- Sr-Ag-Zn compound Sr5AgZn2 (I4/mcm): r²SCAN resistivity times mean free path along worst axis 56.1 ×10⁻¹⁶ Ω m²
- Sc2N (R-3m): r²SCAN resistivity times mean free path along worst axis 149 ×10⁻¹⁶ Ω m²
- Ca2PdAl (R3m): r²SCAN+rVV10 resistivity times mean free path along worst axis 18.0 ×10⁻¹⁶ Ω m², spin polarisation of current 3 %
- La4Ir2Sb (Cmcm): r²SCAN resistivity times mean free path along worst axis 82.0 ×10⁻¹⁶ Ω m²
- Ca-Al compound Ca5Al (C2/m): r²SCAN resistivity times mean free path along worst axis 46.9 ×10⁻¹⁶ Ω m²